compound & space group & system & functional & remark & result \\
\hline
AlAuMgCa(110) surface & C2/m & 8.1 Å film & HSE06 & - & calculated band gap E$_{g}$ 0.00 eV \\
BiSc$_{3}$Se$_{4}$TeS & Cm & - & rev-vdW-DF2 & - & calculated band gap E$_{g}$ 1.09 eV \\
Nb$_{2}$Hf$_{2}$CN$_{3}$ & P2/m & - & r2SCAN & - & DOS within ~0.2 eV of E$_{F}$ 0.380 states/eV per atom \\
Pt$_{2}$MoW & P4/mmm & point defect $\mathrm{V_{Pt}}^{0}$, 32-atom cell, from the pure elements & MACE-MPA-0 (machine-learned potential) & - & E$_{form}$ 2.79 eV \\
Sc6InGa & P4/mmm & Li substituting for Ga, 1 in 4 & PET-MAD-S 1.6 (machine-learned potential) & - & substitution energy E$_{sub}$ 2.36 eV \\
L12 titanium trialuminide & - & point defect $\mathrm{Pb_{Ti}}$, 1 in 8 & WC & doubtful: it includes the strain energy of another functional's geometry & substitution energy E$_{sub}$ 3.74 eV \\
SrBa$_{5}$S$_{6}$ & C2/m & - & PBEsol & - & hole conductivity effective mass (directional harmonic mean) 0.548 mₑ \\
TaVPt6 & P4/mmm & neutral Pt-on-Ta antisite, 32-atom cell & r2SCAN & - & average nearest-neighbor outward relaxation at the defect site 0.059 angstrom; maximum host-atom displacement 0.067 angstrom \\
Ni$_{2}$PdIrSi$_{2}$ & P4mm & point defect $\mathrm{Al_{Si}}$ (next to 1 Ir, 4 Ni and 4 Pd), 1 in 8 & r2SCAN & - & a 3.494 angstrom; unit cell dimension c 6.102 angstrom; mean dopant–neighbour distance over the 9 closest atoms 2.474 angstrom; change in average atomic volume 0.636 % \\
Ir$_{4}$YMg & F-43m & point defect $\mathrm{Mg_{Ir}}^{0}$, 24-atom cell, from the pure elements & r2SCAN+SOC & - & E$_{form}$ 0.07 eV \\
Pd$_{3}$La$_{2}$Ge$_{5}$ & C2/c & point defect $\mathrm{V_{Ge}}^{0}$ (site 1 of 3), 40-atom cell & HSE06 & - & DOS within ~0.4 eV of E$_{F}$ 0.277 states/eV per atom \\
Ta4W2Mo3 & P-3m1 & Hf substituting for Ta (next to 7 Mo, 4 Ta and 3 W), 25% Hf & r2SCAN & - & a 4.582 angstrom; unit cell dimension c 8.367 angstrom; mean dopant–neighbour distance over the 14 closest atoms 2.996 angstrom; change in average atomic volume 1.871 % \\
AlRuMnTi(110) surface & F-43m & 8.4 Å film & MS-B86bl & doubtful & calculated band gap E$_{g}$ 0.00 eV \\
AgRhCa$_{2}$N & P4/mmm & point defect $\mathrm{Ag_{Rh}}^{0}$, 30-atom cell & PBEsol & - & DOS within ~0.4 eV of E$_{F}$ 0.386 states/eV per atom \\
In$_{3}$Al$_{3}$Rb$_{4}$ & Imm2 & - & r2SCAN+D3(BJ) & doubtful: it includes the strain energy of another functional's geometry & energy of mixing ΔE$_{mix}$ (reference states: Rb$_{2}$In$_{3}$ and Rb$_{2}$Al$_{3}$, both in space group I4/mmm) 46.99 meV atom⁻¹ \\
Co4Ni3Ag & P2/m & neutral Ag vacancy, 32-atom cell & PBEsol & - & DOS within ~0.4 eV of E$_{F}$ 1.170 states/eV per atom; degree of spin polarisation around E$_{F}$ -69.85 %; total spin moment per cell 34.82 μ_B; largest atomic spin magnetic moment 1.795 μ_B \\